Compound  Symmetry  System  Theory  Remark  Result
reaction AlH(CH3)2* → Al(CH3)2* + H* on Al-terminated θ-CuAl2(001) precovered with 2.2 hfac per nm²  -  1.83 nm² cell, hfac: hexafluoroacetylacetonate  rev-vdW-DF2  this method puts whole depositions too far uphill; the layer rearranges into a lower form than its reference; the layer has a lower arrangement that the search missed; the search may have missed a lower arrangement of the layer  ΔE of reaction with adsorbates at infinite separation 0.22 eV
bare TiN (100) substrate  -  F atom (bonded to C; one of 2 alike) of intact adsorbed CF3, areal coverage of 0.86 per square nanometer  PBEsol ΔSCF on r2SCAN+rVV10 geometries  not checked against measurements; the hole is probably overscreened in this small cell  ΔBE(F 1s) vs. F bonded to H in HF(g) (adsorbate-free surface work function Φ added) -4.03 eV
β-Si3N4(0001) with respective NH2 and NH surface densities of 6.0 and 6.0 nm⁻²  -  reaction N-H* + Mg(EtCp)2 → N-Mg(EtCp)* + EtCpH (first ligand exchange), cell area 1.50 nm²  rev-vdW-DF2//r2SCAN+rVV10  not checked against measurements  E(separated products) − E(separated reactants) 0.00 eV; E(separated products) − E(separated reactants) at the best site found -0.39 eV; pre-desorption reaction energy E_rxn (vs. separated reactants) 0.06 eV
V_Si near the interface of SiO2 on the 4H polytype of SiC, (1-100) face  -  4H-SiC side of interface 1, depth 5.5 Å, site with 4 C neighbors  HISS  one site in one model; the same calculation in HSE06 missed its lab check  defect effective U parameter centered on charge state -2 0.40 eV; defect effective U parameter centered on charge state -3 0.50 eV
oxygen vacancy with incorporated sulfur near the interface between amorphous Al2O3 and the amorphous InGa3Zn2O8 beneath it  -  within non-crystalline Al2O3, 0.7 Å from interface no. 1  HISS  one site in one model; a lower state of another sort isn't counted; a lower structure may be missing; the passivant doesn't stay bonded at the defect; includes a wider rearrangement of the stack; an unsure charge correction; not checked against measurements  energy released on binding a free S atom, with the Fermi level at the valence-band maximum of amorphous InGa3Zn2O8 11.88 eV; binding energy of S relative to a free S atom (positive if bound), Fermi level at midgap of amorphous InGa3Zn2O8 4.26 eV
ScAl  Pm-3m, #221  tungsten diffusing by the vacancy mechanism, initial configuration W on Sc site plus V(Sc), ground-state pair has W shifted to the Al site  optB86b-vdW on r2SCAN geometries  not checked against measurements; the host rearranges differently round the pair and the lone vacancy  solute–vacancy binding energy (positive = attractive) 0.75 eV
the second intermediate in the aqueous cleavage of the Si-O bond of SiF3-OAl(OH)2(H2O) (a cluster model of a silicate of Al) by water  -  3 further explicit waters, in pure water, associative path; at this point: adduct  ωB97M-V/SMD//B3LYP-D4  -  Si-O Wiberg bond order (bond to the leaving group) 0.47; IAO net charge q(Si) of the central atom 2.03 e; q_IAO(leaving O) -0.88 e
Cr segregated at the Σ5 (210)[001] symmetric tilt grain boundary in bcc Mo  -  one segregated atom for every 0.89 nm² of boundary  DFT-r2SCAN  not checked against measurements; the fracture surfaces are metastable  segregation energy to the free surface, referenced to a substitutional solute in bulk Mo, without solute migration to another surface site after cleavage (negative favours segregation) -0.91 eV
pre-reaction complex of the gas-phase ligand exchange TiHBr3 + BH3 → TiH2Br2 + BH2Br  -  S = 0  ωB97X-D3(BJ)  -  entropy change from the isolated reactants at 298 K and 1 bar -159.4 J/(mol K); length of the additional Ti-B bond between the two reactants 2.11 Å; Mayer bond order for the additional inter-reactant Ti-B bond 0.73; length of the additional Ti-H bond between the two reactants 1.93 Å; Mayer bond order for the additional inter-reactant Ti-H bond 0.29; length of the additional H-B bond between the two reactants 1.26 Å
OsAl  Pm-3m, #221  sodium incorporated on the aluminum sublattice (NaAl), Δμi ≤ 0 and vacancy E_f ≥ 0 as the only bounds on the rich limits, no limits from other compounds  PBEsol on r2SCAN geometries  not checked against measurements  solution energy of Na under Os-rich conditions, relative to bulk Na 4.11 eV; solution energy of Na under Al-rich conditions, relative to bulk Na 4.82 eV
SiO2 (amorphous) on Ga2O3(001) (β phase)  -  mean line of the regular O atoms inside the amorphous SiO2 in a stack  PBEsol ΔSCF on HSE06 geometries  one small model of the interface; includes this model's interface dipole  core-level O 1s binding energy (from the valence band maximum of β-Ga2O3, calibrated to one measured line) 529.94 eV
bulk InSb (F-43m) in which 6.25% of the indium sites are occupied by cadmium (impurity density 9.0×10²⁰ cm⁻³)  -  periodic doping, neutral charge state, lattice vectors held at pristine r2SCAN+rVV10 values, SOC off  HSE06 on r2SCAN geometries  not checked against measurements  number of delocalised holes introduced per dopant 1; calculated EC − EV of the undoped host 0.315 eV